Simulation summary

1. La2Pd3PtGa3Al3 (P3m1): revTPSS (remark: doubtful: it includes the strain energy of another functional's geometry) energy of mixing from La2Pd4Ga3Al3 and La2Pt4Ga3Al3 in the P6/mmm structure -3.166 meV/atom